Simulation summary

Mo₂NbTa (Cmm2, no. 35) by LDA (remark: doubtful: it includes the strain energy of another functional's geometry) -> formation energy -0.06 eV per atom
Sr2OsH6 (Fm-3m), neutral Os interstitial, 72-atom cell by r2SCAN -> largest shift of a host atom 0.180 Å
Al₄Co₃Ni (P4/mmm, no. 123), neutral oxygen at an interstitial site, 32-atom cell by PBEsol+U -> density of states within about 0.4 eV of the Fermi level 0.344 states/eV per atom, spin polarisation near the Fermi level -5.73 %, net spin moment of the cell 9.087 μB, largest spin moment on one atom 1.263 μB
GaRhZn₂ (P6₃/mmc, no. 194) by LDA -> density of states within about 0.2 eV of the Fermi level 0.462 states/eV per atom
SrB2C2 (I4/mcm) by r2SCAN -> formation energy -0.42 eV per atom
CsNaS₂Zn (C2/c, no. 15), (001) surface, 8.2 Å film by HSE06 -> electron affinity 1.89 eV
MoS₇Se₃W₄ (Cm, no. 8), isolated sheet, 2 layers by HSEsol+SOC (remark: doubtful) -> ionization potential 5.79 eV
MgCo4Ga3 (R-3m), (11-20) surface, 8.1 Å film by HISS -> calculated band gap 0.00 eV
Au5Sn (R32), In substituting for Sn, 1 in 4 by rev-vdW-DF2 -> density of states within about 0.4 eV of the Fermi level 0.289 states/eV per atom
MoNbS₁₀Ta₃ (R3m, no. 160), neutral sulfur vacancy (site 4 of 10), 45-atom cell, from the pure elements by rVV10 -> formation energy 2.85 eV
Cl₃HgTl (Pnma, no. 62) by r2SCAN -> volume 28.5 Å³ per atom
BaBiO₆SnSr (F4̄3m, no. 216) by TPSS -> density of states within about 0.4 eV of the Fermi level 0.109 states/eV per atom